Simulation summary

Hf1 S9 Sn2 Sr3 (space group Cmmm)
functional: GGA-PBEsol
formation enthalpy: -1.1 eV/atom

Ge1 Si1 (space group R3m)
functional: GGA-PBEsol
formation enthalpy: 0.0 eV/atom

iron ditelluride (space group P6<sub>3</sub>/mmc)
functional: revPBE
remark: doubtful: it includes the strain energy of another functional's geometry
formation enthalpy: 0.0 eV/atom
measured: FeTe2 (ε, Pnnm): formation enthalpy -17.3 kcal/mol (298 K)

vanadyl molybdate (space group I4mm)
functional: GGA-PBEsol
formation enthalpy: -2.1 eV/atom

Cd1 Mn1 Se1 Te1 (space group I-4m2)
functional: GGA-PBE
remark: not the ground state
formation enthalpy: -0.4 eV/atom

Al7 Cu4 Ru1 (space group Pmmm)
functional: DFT-LDA
remark: doubtful: it includes the strain energy of another functional's geometry
formation enthalpy: -0.1 eV/atom

Ag1 Cu2 Sb1 (space group P3m1)
functional: r²SCAN
remark: doubtful: it includes the strain energy of another functional's geometry
formation enthalpy: 0.2 eV/atom

Er1 Ge1 Ni2 (space group Pnma)
functional: GGA-PBE
formation enthalpy: -0.6 eV/atom

As7 Ga4 In3 (space group R3m)
functional: GGA-PBE
remark: doubtful: it includes the strain energy of another functional's geometry
formation enthalpy: -0.3 eV/atom

Al2 Cd1 O6 Sn1 (space group P-3m1)
functional: PBEsol+D3(BJ)
remark: doubtful: it includes the strain energy of another functional's geometry
formation enthalpy: -2.1 eV/atom

Ca1 O6 Sn2 Sr1 (space group P4/mmm)
functional: GGA-PBEsol
formation enthalpy: -2.2 eV/atom

Mo1 Ni1 (space group P-6m2)
functional: rev-vdW-DF2
formation enthalpy: 0.1 eV/atom